DFT results

Compound & Space group & Method & Remark & Formation enthalpy [eV per atom] \\
\hline
Au$_9$VNb$_2$ & P$\bar{3}$m1 & TM & doubtful: it includes the strain energy of another functional's geometry & 0.21 \\
Nb$_4$Ta & I4/m & HSE06 hybrid DFT & - & 0.00 \\
HgCd$_2$SSe$_2$ & P1 & r2SCAN+rVV10 & doubtful: it includes the strain energy of another functional's geometry & -0.57 \\
Zr4InGa intermetallic & I422 & SCAN & doubtful: it includes the strain energy of another functional's geometry & -0.42 \\